Calculated properties

| Formula | Space group | Method | Result |
|---|---|---|---|
| AgHfGeO$_5$ | C2/c, monoclinic | HSE06 | theoretical energy gap 2.12 eV |
| (C$_6$H$_6$O$_2$)(C$_{10}$H$_2$N$_4$) | P$\bar{1}$, triclinic | r2SCAN+rVV10 | elastic stiffness constant C$_{44}$ 2.6 GPa; elastic stiffness constant C$_{55}$ 4.6 GPa; elastic stiffness constant C$_{66}$ 12.0 GPa; elastic stiffness constant C$_{14}$ 3.0 GPa; elastic stiffness constant C$_{15}$ 0.7 GPa; elastic stiffness constant C$_{16}$ 10.6 GPa |
| C$_{16}$H$_{17}$ClN$_2$O$_4$ | P$\bar{1}$, triclinic | r2SCAN+rVV10 | average Bader volume of C 9.0 Å^3; average Bader volume of H 6.4 Å^3; average Bader volume of O 15.9 Å^3; average Bader volume of N 11.9 Å^3; average Bader volume of Cl 29.1 Å^3 |
| Sc$_6$SnSi$_2$ | Immm, orthorhombic | r2SCAN | Si 3p orbital occupancy per atom 3.3; E$_F$-referenced center of mass of the occupied Si 3p partial DOS -2.94 eV |
| SrMg$_{30}$CoO$_{32}$ | P4/mmm, tetragonal | r2SCAN+U | conduction-band effective mass 26.00 m0 |
| CsPaOSe$_2$ | P2$_1$/m, monoclinic | r2SCAN+rVV10 | energy separation between the two highest valence bands 0.06 eV |
| Ca$_5$Al$_4$ | C2/m, monoclinic | r2SCAN | mean Bader effective charge Q$_B$ of Ca 1.29 e; mean Bader effective charge Q$_B$ of Al -1.62 e |
| KVAsI$_6$ | P312, trigonal | HSE06 | largest unsigned sphere-projected magnetic moment among vanadium sites 2.67 μB |